With LDA on r2SCAN+rVV10 geometries, we obtain for a free-standing (110) slab of monoclinic (P21/c) HfO2 with 8 cation layers (3 NH3(ads) per side per cell, cell area 38 Å²) (remark: not checked against measurements) a surface formation energy (mean of both faces, relative to the crystal and free NH3 at 0 K) of 0.0 J/m², a total energy referenced to the bulk monoclinic (P21/c) crystal and isolated NH3 molecules at T = 0 K of 3.5 meV per cation and an integral adsorption energy per NH3, starting from the uncovered film (negative for exothermic uptake) of -1.345 eV.